dicesium manganese tetrachloride (space group No. 139) was studied in r²SCAN+U+rVV10, where its magnetic moment equals 0.0 Bohr magnetons per atom.
Within r²SCAN, SrPdTeO6 (space group No. 149) is found to have a magnetic moment of 0.0 Bohr magnetons per atom.
Within r²SCAN+rVV10, the (0001) face of Mn3FeS6 (space group No. 148) is found to have a vacuum work function of 4.8 eV.
Within HSE06, as a correction to r²SCAN+rVV10, the (01-12) surface of TlNbF6 (space group R-3) is found to have a HSE06 ionization potential of 9.04 eV and a depth of the HSE06 conduction band edge below the vacuum level at the most stable surface of 3.77 eV.